First-principles data

Rb3K2CuAsP (space group R3m) was studied in HISS (remark: doubtful), where its hole mass (harmonic mean over directions) equals 1.436 m_e.
CaZrAsPO8 (space group Cm, monoclinic) was studied in r2SCAN meta-GGA (remark: doubtful), where its hole mass (harmonic mean over directions) equals 3.081 m_e.
Within r2SCAN meta-GGA, LaAgSeSO8 (space group P3m1, trigonal) (remark: doubtful: two programs disagree under PBEsol) is found to have a hole mass (harmonic mean over directions) of 4.969 m_e.
Within DFT (PBEsol), Sr2PbB3P3O15 (space group C2, monoclinic) (remark: doubtful) is found to have a hole mass (harmonic mean over directions) of 1.631 m_e.
Mg2CdHgSeTe3 (space group Pm, monoclinic) was studied in BLYP+D3, where its hole mass (harmonic mean over directions) equals 0.344 m_e and its energy of mixing from Mg2Cd2SeTe3 and Mg2Hg2SeTe3 in the Pm structure equals 0.822 meV/atom.
Within rVV10, an isolated sheet of NpO2F2 (space group R-3m, rhombohedral) (1-layer-thick film) (remark: doubtful: the gap is so narrow that the bands may be inverted) is found to have a hole mass (harmonic mean over directions) of 7.500 m_e.
Within r2SCAN+D3(BJ), Sn2SSe3 (space group P2/m, monoclinic) (remark: doubtful) is found to have a hole mass (harmonic mean over directions) of 0.822 m_e.
Within TASK, a sheet of Mg2Ga2S5 (space group P-3m1) (1 layer) is found to have a hole mass (harmonic mean over directions) of 0.654 m_e.
Within DFT-LDA, AlSiTe (space group R-3m) is found to have a hole mass (harmonic mean over directions) of 0.307 m_e.
Within rVV10, Ca2MnI6 (space group R-3) (remark: doubtful) is found to have a hole mass (harmonic mean over directions) of 2.701 m_e.
Cs3H2F (space group I4/mmm, tetragonal) was studied in WC, where its hole mass (harmonic mean over directions) equals 0.882 m_e.
Ba3CaTe4 (space group Cmmm, orthorhombic) was studied in HSE06 hybrid DFT, where its hole mass (harmonic mean over directions) equals 0.376 m_e.